CCHCHCHCHC(ads) → CCHCHCHCC(ads) + H(ads) on the Ir(100) surface by r2SCAN+rVV10//rev-vdW-DF2 (remark: not checked against measurements) => reaction energy (each species adsorbed separately) -0.48 eV
otherwise clean Ge(001)-2×1, reaction SiH2Cl* → SiHCl* + H* (decomposition of an adsorbed fragment; the group's H moves to a surface Ge atom that is three or more bonds from its site, and its Si atom bonds to a surface Ge atom that is two bonds from its site) at the two atoms of one dimer (Ge-SiH2Cl and Ge-Cl), 2.56 nm² cell by r2SCAN+rVV10 (remark: not checked against measurements; a state with two lone dangling bonds may have a lower, spin-polarized form; other bonds change too; the reference surface relaxed to a lower form) => reaction energy 0.30 eV
the reaction Ru(C2H5)Cl(CO)3* → RuCl(CO)3* + C2H5* on Al/Ru-terminated RuAl(110) by optB88-vdW//rev-vdW-DF2 (remark: this method puts whole depositions too far uphill; a ligand is bound by another atom than usual) => reaction energy (each species adsorbed separately) -0.06 eV
*H2O → *OH + *H on (CH3)3CN*-precovered Mo(321), 3.0 (CH3)3CN* nm⁻², slab cell with a surface area of 1.67 nm² by optB88-vdW//rev-vdW-DF2 (remark: not checked against measurements; the layer rearranges into a lower form than its reference; the layer has a lower arrangement that the search missed; the search may have missed a lower arrangement of the layer) => reaction energy (each species adsorbed separately) -1.76 eV